CoPd9Cu2 (P4/mmm), neutral Pd-on-Cu antisite, 48-atom cell / PBEsol (remark: not the ground state; doubtful) / net magnetic moment of the simulation cell (spin only): 13.68 μB
ZrMo2O8 (C2/m) / PBEsol / photon energy at which the absorption coefficient reaches 10 μm⁻¹: 3.265 eV / power reflection coefficient at 589 nm: 16.86 % / RI at 589 nm: 2.393 / extinction coefficient κ (λ = 589 nm): 0.000 / RI at 193 nm: 1.952 / extinction coefficient κ (λ = 193 nm): 1.329